Calculated properties

Q: What does PBE+D3 give for SnGe (space group P3m1, No. 156)?
A: The DOS within ~0.2 eV of EF is 0.144 states/eV per atom.